First-principles data

crystal, symmetry, case, method, result
BaAg6In4, P-6, -, DFT (r2SCAN), average volume of barium atoms by Bader partitioning 28.2 Å³; average volume of silver atoms by Bader partitioning 21.6 Å³; average volume of indium atoms by Bader partitioning 22.9 Å³
RbNa2CrO4, I-42m, -, r2SCAN+U, average volume of rubidium atoms by Bader partitioning 24.7 Å³; average volume of sodium atoms by Bader partitioning 9.2 Å³; average volume of chromium atoms by Bader partitioning 7.8 Å³; average volume of oxygen atoms by Bader partitioning 18.3 Å³
SrAgScTe3, Pnma, -, r2SCAN+rVV10, hole effective mass along b 0.19 mₑ; hole effective mass along [001] 0.84 mₑ; hole effective mass along the a axis 1.1 mₑ
Nb2V2W3, C2/m, -, DFT (r2SCAN), orbital-resolved DOS at EF for Nb 4d (eV⁻¹ per Nb atom) 0.62; orbital-resolved DOS at EF for V 3d (eV⁻¹ per V atom) 1.31; orbital-resolved DOS at EF for W 5d (eV⁻¹ per W atom) 0.54
aluminum telluride, Cc, -, r2SCAN+rVV10, elastic stiffness constant C11 49.0 GPa; elastic stiffness constant C12 18.1 GPa; elastic stiffness constant C13 12.0 GPa; elastic stiffness constant C22 53.6 GPa; elastic stiffness constant C23 14.1 GPa; elastic stiffness constant C33 79.5 GPa
HoCd2, P6/mmm, -, DFT (r2SCAN), elastic shear modulus 35.4 GPa; Young's modulus E 89.6 GPa; Poisson coefficient 0.26; theoretical density 9.08 g/cm³; bulk modulus under hydrostatic loading 60.9 GPa; elastic anisotropy index Aᵁ 0.43
Ti3CAsN, P-3m1, -, DFT (r2SCAN), "resistivity × MFP, worst axis 33.2 ×10⁻¹⁶ Ω m²"
Cu5Sn2S7, Cc, 119Sn Mössbauer resonance, DFT (r2SCAN), average isomer shift relative to CaSnO3 or SnO2 1.70 mm/s